With r2SCAN+rVV10, we obtain for Be4As2S (101) in P-4m2, No. 115 (remark: may be polar) a surface energy of 0.86 J/m².

With DFT (r2SCAN), we obtain for Ti2MnCo (100) in Fm-3m, No. 225 a surface energy of 2.29 J/m².

With DFT (r2SCAN), we obtain for Mg3Nb15Sn2 (105) in P-4m2, No. 115 a surface energy of 1.97 J/m².

Calculations on the (001) surface of Sr2PdO3 in Immm with r2SCAN+rVV10 yield a surface energy of 0.89 J/m².